Within HSE06 ΔSCF, an N atom (bonded to 1 H at 1.02 Å and 2 Si at 1.71 to 1.76 Å; 3.2 Å from the defect's centre; 0.2 Å into the amorphous Si3N4 from the interface) at interstitial H (charge +1; 0.9 Å into the amorphous Si3N4 from the interface) in a stack of Si(001)–Si3N4 interface (remark: atoms' shifts narrowly missed their lab check; one small model of the interface; a bond of the stack has broken) is found to have a N 1s BE shift vs. the same atom without the defect of 2.49 eV.
An N atom (bonded to 2 C and In; accepting an H bond from O) of intact adsorbed In(NMe2)3 on amorphous InGaZnO4 with a surface OH density of 6.9 nm⁻² (at a coverage of 0.86/nm²) was studied in r2SCAN ΔSCF on r2SCAN+rVV10 geometries (remark: not checked against measurements; one small patch, and a learned potential made the glass; the surface is metastable, as it has a lower form), where its core-level N 1s binding-energy shift (relative to N bonded to 2 C and In in gaseous In(NMe2)3) equals 0.27 eV, its initial-state part of the N 1s shift (relative to N bonded to 2 C and In in gaseous In(NMe2)3) equals 1.21 eV and its final-state (screening) part of the N 1s shift (relative to N bonded to 2 C and In in gaseous In(NMe2)3) equals -0.94 eV.
Within HSE06 ΔSCF on r2SCAN+rVV10 geometries, an N atom (bonded to 2 H and N, and to Ga of the surface) of intact adsorbed N2H4 on clean (110) surface of GaAs (at a coverage of 0.74/nm²) (remark: not checked against measurements) is found to have a N 1s CLS vs. the N site with 2 H and one N as bonded neighbors in gas-phase N2H4 of -0.17 eV.
An N atom (bonded to N and C, and to 2 Co of the surface) of intact adsorbed benzotriazole on adsorbate-free Co(0001) (at a coverage of 1.19/nm²) was studied in r2SCAN ΔSCF on r2SCAN+rVV10 geometries (remark: not checked against measurements), where its core-level N 1s binding-energy shift (relative to N bonded to N and C in gaseous benzotriazole, after adding the adsorbate-free surface's work function) equals -0.61 eV, its initial-state part of the N 1s shift (relative to N bonded to N and C in gaseous benzotriazole, after adding the adsorbate-free surface's work function) equals 2.78 eV and its final-state (screening) part of the N 1s shift (relative to N bonded to N and C in gaseous benzotriazole, after adding the adsorbate-free surface's work function) equals -3.39 eV.
Within HSE06 ΔSCF on r2SCAN+rVV10 geometries, an N atom (in C8H24N4Ta; bonded to 2 C and Ta, and to Hf of the surface) of the adsorbed product of the step O-H* + Ta(NMe2)5 → O-Ta(NMe2)4* + HNMe2 on hydroxylated monoclinic HfO2(-111) slab carrying 2.3 terminal OH groups, 2.3 bridging OH groups and 2.3 H2O molecules per square nanometer of surface (at a coverage of 0.76/nm²) (remark: not checked against measurements; the product may have lower forms) is found to have a shift of the N 1s binding energy relative to N bonded to 2 C and Ta in gaseous Ta(NMe2)5, mean over 5 alike atoms of -0.42 eV.
N_O–Ca_Al in sapphire (alumina) (charge 0, atom: N with 1 O at 1.60 Å, 3 Al at 1.87 to 1.93 Å and 1 Ca at 2.21 Å, part of the defect) was studied in r2SCAN ΔSCF (remark: such values missed their lab check), where its N 1s BE shift referenced to the nitrogen-on-oxygen defect with charge -1 equals 4.15 eV, its initial-state term of ΔEB(N 1s) (reference: N on the O site, defect charge -1) equals 4.28 eV and its final-state contribution to the N 1s core-level shift relative to N on the O site in charge state -1 equals -0.13 eV.
An N atom (in C9H24HfN3; bonded to 2 C and Hf, and to Zr of the surface) of the adsorbed product of the step O-H* + Hf(NEtMe)4 → O-Hf(NEtMe)3* + HNEtMe on hydroxylated monoclinic ZrO2(-111) slab carrying 2.3 terminal OH groups, 2.3 bridging OH groups and 2.3 H2O molecules per square nanometer of surface (at a coverage of 0.75/nm²) was studied in r2SCAN ΔSCF on r2SCAN+rVV10 geometries (remark: not checked against measurements; the product may have lower forms), where its N 1s binding energy shift vs. N bound to 2 C and Hf in gaseous TEMAH equals -0.27 eV, its nitrogen 1s chemical shift (initial-state part only) vs. N bonded to 2 C and Hf in gas-phase tetrakis(ethylmethylamino)hafnium equals 0.81 eV and its N 1s BE shift due to core-hole screening, relative to N coordinated by 2 C and Hf in gas-phase TEMAH equals -1.08 eV.
Within RPBE ΔSCF on r2SCAN+rVV10 geometries, an N atom (in C4H13N2Si; bonded to 2 C and Si; accepting an H bond from N; one of 2 alike) of the adsorbed product of the step N-H* + SiH(NMe2)3 → N-SiH(NMe2)2* + HNMe2 on TiN(111) with a full NH adlayer extending the nitrogen sublattice (at a coverage of 1.08/nm²) (remark: not checked against measurements; an idealized termination; the product may have lower forms; the hole is probably overscreened in this small cell) is found to have a ΔBE(N 1s) vs. N bonded to 2 C and Si in SiH(NMe2)3(g) (adsorbate-free surface work function added) of -1.86 eV.